First-principles data

With HSE06 on r²SCAN geometries, we obtain for 90° Shockley partial dislocation with an Al interstitial in Si (space group Fd-3m) (Burgers vector 1/6⟨112⟩, line along ⟨110⟩, glide plane (111), core structure: glide set, with the single-period reconstruction, one defect per 15.4 Å of line) (remark: the same calculation in r2SCAN missed its lab check; the clean core has a lower form, which was corrected for) a binding energy to the dislocation in charge state +1 (positive = attractive) of 1.01 eV.
Calculations on O on As's site at the Ga core of the Lomer edge dislocation in GaAs (space group F-43m) (Burgers vector 1/2⟨110⟩, line along ⟨110⟩, glide plane (001), core structure: 5/7 ring, one defect per 16.0 Å of line) with HSE06 on r²SCAN geometries (remark: the same calculation in r2SCAN missed its lab check in Si; includes the potential of a charged line, which depends on the cell; the crystal between the cell's cores is strongly sheared) yield a dislocation binding energy for a Fermi level 0.28 eV above the valence band maximum, positive if attractive of 1.88 eV and a dislocation binding energy for a Fermi level 0.69 eV above the valence band maximum, positive if attractive of 1.88 eV.
With dielectric-dependent r²SCAN hybrid on r²SCAN geometries, we obtain for In on Si's site at the C core of the basal 90° Shockley partial in SiC (space group P63mc) (4H polytype, Burgers vector 1/3⟨1-100⟩, line along ⟨11-20⟩, glide plane (0001), core structure: glide set, with the single-period reconstruction, one defect per 12.3 Å of line) (remark: the same calculation in r2SCAN missed its lab check in Si) a binding energy to the dislocation in charge state -1 (positive = attractive) of 1.15 eV.